Calculated properties

Q: What does harmonic transition-state theory on r2SCAN+rVV10//rev-vdW-DF2 give for splitting of chemisorbed SiICH₃ into adsorbed SiCH₃ and an iodine adatom on Si-terminated MoSi₂(112) with the tetragonal structure (remark: the same calculation in rev-vdW-DF2 missed its lab check on barriers; the surface itself rearranges; the saddle is mainly another motion than the bond's breaking)?
A: The log10 of the backward rate constant in s⁻¹ (300 °C, per site at unit coverages) is 7.1.

Task: estimate the harmonic transition-state theory on optB88-vdW//rev-vdW-DF2 result for the reaction H2* → 2 H* on Rh(111) precovered with 2.5 (EtCp) per nm² (1.57 nm² cell) (remark: the same calculation in rev-vdW-DF2 missed its lab check on clean surfaces' barriers).
Answer: log10 of the backward rate constant in s⁻¹ (300 °C, per site at unit coverages) 7.1 and log10 of the reaction probability per collision from the gas (300 °C, if the layer doesn't block it) -2.2